Computed values

Crystal	Space group	Functional	Lowest zone-center optical phonon frequency (negative if imaginary) [cm-1]
tetragonal carbon bisulfide	P4<sub>2</sub>/mnm, tetragonal	rVV10	58.66
cubic AgO<sub>6</sub>Ra<sub>2</sub>Re	Fm-3m, cubic	PET-MAD-S 1.6 (machine-learned potential)	-84.10